monoclinic CaSi₂CN₂ (Cc) | r2SCAN | density: 3.27 g/cm³ | cohesive energy: 5.60 eV/atom
monoclinic Nb₄IrB₄ (C2/m) | PBE | density: 9.44 g/cm³ | energy above competing phases: 29 meV/atom | cohesive energy: 7.44 eV/atom | states at Fermi level: 0.35 per eV per atom